Simulation summary

1. LaIr2Ge2 [P4/nmm], neutral Ge vacancy (5-fold site), 30-atom cell, from the pure elements: MACE-MPA-0 (machine-learned potential) E_form 3.26 eV
2. RbScO2 [I-42d, No. 122], (110) surface plane, thickness t = 4.2 Å: HISS calculated VBM–CBM gap 4.34 eV
3. HgTl [Pm-3m, No. 221], (110) surface plane, thickness t = 10.6 Å: optB86b-vdW (remark: doubtful) WF 3.92 eV
4. Ge2TeS2 [Cc, No. 9], S_Te^{0}, 30-site supercell: DD-RSH-CAM calculated maximum bandgap in the neighbourhood of the Fermi energy 2.686 eV, calculated HOMO-LUMO gap 2.686 eV
5. monoclinic indium vanadate [C2/m, No. 12], Sb_In (site 1 of 2), 1 in every 4 substituted: WC (remark: doubtful: it includes the strain energy of another functional's geometry) substitution energy 1.44 eV
6. Sc3InS6 [R3, No. 146], Sb_S (site 2 of 2), 1 in every 24 substituted: PBEsol substitution energy 3.14 eV
7. Nb4GaTe6Se2 [Imm2, No. 44], Te_Nb^{0} (next to 3 Nb, 1 Se and 5 Te), 26-site supercell: r2SCAN average outward movement of the atoms coordinating the defect site 0.118 Å, maximum host-atom displacement 0.401 Å
8. Mg2Zr2Zn [I4/mmm]: PET-OMat-S (machine-learned potential) V/N 20.9 A^3/atom